compound, system, theory, remark, "energy of formation from the perovskites, 0.75 SrTiO3 + 0.25 SrSnO3 [meV per formula unit]"
perovskite SrTiO3 with 2 Ti replaced by Sn in a supercell of 8 formula units, a single unstressed quasi-random cell, r2SCAN+rVV10, not checked against measurements, 28.7